Computed values

1. a-InGaZnO4 obtained at a quenching rate of 270 K ps⁻¹, Ga atom (bonded to 4 O; to 5 O without the defect; 2.35 Å from the defect) at an O vacancy (charge 0; the missing O was bonded to 1 In, 2 Ga and 1 Zn; nearest metals Ga at 1.5 Å, Zn at 1.7 Å, Ga at 2.4 Å, In at 2.5 Å and In at 3.5 Å): LAK on r2SCAN geometries (remark: such values missed their lab check; a learned potential made the glass) ⁷¹Ga QCC (C_Q) 13.5 MHz
2. amorphous Ga2O3, Ga atom (with a share of the trapped electrons; neighbours O at 1.85, 1.93 and 1.99 Å; nearest metal Ga at 2.47 Å; 1.46 Å from the defect) at an O vacancy holding one H (charge -1; as H on metal; the missing O was bonded to 4 Ga; nearest metals Ga at 1.2 Å, Ga at 1.5 Å, Ga at 3.2 Å, Ga at 3.4 Å and Ga at 3.4 Å): r²SCAN (remark: such values missed their lab check; a learned potential made the glass; metals trap two of the electrons, and in HSE06 such forms are almost never as stable as charge +1) ⁷¹Ga QCC (C_Q) 25.2 MHz, asymmetry parameter η of the electric field gradient tensor 0.44